First-principles data

amorphous Si3N4 with 4.3 NH2 and 4.3 NH per 100 Å² of surface, MoCl5 adsorbed on a full inhibitor layer of methanesulfonic acid (bound by MeSO3H + NH2* → CH3SO3* + NH3; 3.4 per nm²), 1.16 nm² cell, gas at 10 Pa by transition-state theory on r²SCAN+rVV10 (remark: not checked against measurements; one patch of a glass that a learned potential made; the slab has a lower form; with estimated vibrations) → log10 θ_eq of the intact molecule at 400 °C, neglecting reactions -9.2
a-SiO2 (4.1 OH/nm²), MoO2Cl2 adsorbed on a full inhibitor layer of trimethoxy(phenyl)silane (bound by SiPh(OMe)3 + H* → SiC8H11O2* + CH4O; 2.1 per nm²), 1.45 nm² cell, gas at 10 Pa by transition-state theory on HSE06-D3(BJ)//r²SCAN+rVV10 (remark: not checked against measurements; one patch of a glass that a learned potential made; the slab has a lower form; with estimated vibrations) → log10 θ_eq of the intact molecule at 400 °C, neglecting reactions -8.8
Ru (0001), bare, tetrakis(tert-butoxo)hafnium adsorbed on a full inhibitor layer of trimethoxy(propyl)silane (bound by Si(nPr)(OMe)3 → SiC6H15O3* + ½ H2; 1.9 per nm²), less one molecule per cell,, 1.57 nm² cell, gas at 10 Pa by transition-state theory on rev-vdW-DF2//r²SCAN+rVV10 (remark: not checked against measurements; with estimated vibrations) → log10 θ_eq of the intact molecule at 250 °C, neglecting reactions -8.2
W (110), bare, benzotriazole adsorbed, 1.13 nm² cell, gas at 10 Pa by transition-state theory on optB88-vdW//r²SCAN+rVV10 (remark: not checked against measurements) → log10 θ_eq of the intact molecule at 250 °C, neglecting reactions 0.0